First-principles data

Task: estimate the TM result for Rh substituting for Nb in Nb3Ir [Pm-3n] (1 in 24).
Answer: electronic density of states near the Fermi level (within about 0.4 eV) 0.777 states/eV per atom

Task: estimate the MS1 result for AlNb2W5 [Pm, monoclinic].
Answer: electronic density of states near the Fermi level (within about 0.4 eV) 0.668 states/eV per atom

Q: What does DFT-r2SCAN give for the (100) face of Cu8Si [I4/mmm, tetragonal] (7.5 Å thick)?
A: The electronic density of states near the Fermi level (within about 0.2 eV) is 0.339 states/eV per atom.

Q: What does r2SCAN+rVV10 give for an Al-for-Ni substitution (site 2 of 3) in Y2Ni4ZnGe3 [C222, orthorhombic] (substitution level 1/12) (remark: doubtful: it includes the strain energy of another functional's geometry)?
A: The substitutional energy is 0.04 eV.

Q: What does DFT-HSE06 give for Sr9LaPd4In2 [P1] (close pair)?
A: The electronic density of states near the Fermi level (within about 0.4 eV) is 0.491 states/eV per atom.

Task: estimate the DFT-PBEsol result for NdCo2B2 [I4/mmm, tetragonal].
Answer: lattice parameter a 3.534 Å, cell length c 9.634 Å, density 7.831 g/cm3, mean nearest-neighbour (NN) spacing 2.166 Å and closest atom–atom distance 1.975 Å
Measurements on it find a = 3.592, c = 9.846 Å (body-centred tetragonal, polycrystal, XRD Rietveld refinement).

Q: What does r2SCAN-L give for an Al-for-Sc substitution (4-fold site) in Sc5AgSe8 [I-4m2, tetragonal] (substitution level 1/10)?
A: The computed maximum bandgap in the neighbourhood of the Fermi energy is 1.028 eV and the computed energy gap between occupied and unoccupied states is 1.028 eV.

Q: What does HSEsol give for the (10-11) face of HfCu2 [P6/mmm, hexagonal] (20.1 Å thick) (remark: doubtful: it includes the strain energy of another functional's geometry)?
A: The E_surf is 1.88 J/m^2.

Task: estimate the DFT-r2SCAN result for a neutral N interstitial in Ag2Al5 [I4/mmm] (35-atom cell).
Answer: electronic density of states near the Fermi level (within about 0.4 eV) 0.327 states/eV per atom

Task: estimate the DFT-r2SCAN result for the (001) face of Ir6CoGa5 [Immm, orthorhombic] (12.7 Å thick).
Answer: electronic density of states near the Fermi level (within about 0.2 eV) 0.334 states/eV per atom, spin polarization near E_F -1.83 % and maximum spin magnetic moment on a single atom 2.201 μB

Q: What does SevenNet-l3i5 (machine-learned potential) give for a neutral Sn vacancy in Ba2GaSnAs [P-1, triclinic] (30-atom supercell, elemental reference states)?
A: The E_f is 0.95 eV.

Task: estimate the DFT-r2SCAN result for the (10-10) surface of LaNiIn [P-62m] (19.2 Å film).
Answer: WF 2.74 eV

Task: estimate the PET-MAD-S 1.6 (machine-learned potential) result for Cu2SeTe [I-42d, tetragonal].
Answer: Voigt–Reuss–Hill shear modulus 12.94 GPa, Hill-averaged Young's modulus 36.62 GPa, single-crystal elastic constant C11 82.37 GPa, single-crystal elastic constant C12 67.52 GPa, single-crystal elastic constant C13 65.68 GPa and single-crystal elastic constant C33 85.78 GPa

Q: What does DFT (LDA) give for a neutral native Cd interstitial in CsCd4P3 [P4/mmm, tetragonal] (32-atom supercell, elemental reference states) (remark: doubtful: it includes the strain energy of another functional's geometry)?
A: The E_f is 1.62 eV.

Task: estimate the DFT (LDA) result for the (010) face of Ag2AlTe3 [Cc, monoclinic] (19.9 Å thick).
Answer: electronic density of states near the Fermi level (within about 0.2 eV) 0.604 states/eV per atom

Task: estimate the DFT (LDA) result for Ga substituting for Pb (site 2 of 2) in Pb3O4 [Pbam] (1 in 12).
Answer: substitutional energy -0.12 eV